Calculated properties

We ran MEAM (force field) on Mn2Fe2Co (space group Fmmm) and found that its bulk modulus is 166 GPa.

When Ni substituting for Cr in Y2CrFe (space group R3m) (1 in 7) is calculated with DFT-LDA, the density of states within about 0.4 eV of the Fermi level is 1.209 states/eV per atom.